Computed values

Mg₄Rh₂GeSi in P-6m2 / r2SCAN / L* value: 80 / a*: -4 / b* (CIELAB color): 4 / chroma in the CIE L*a*b* colour space: 5